First-principles data

When Cs2KCdCl5 (cesium potassium cadmium chloride) (Ima2, no. 46) is calculated with r2SCAN+rVV10, the V/N is 34.1 Å^3/atom.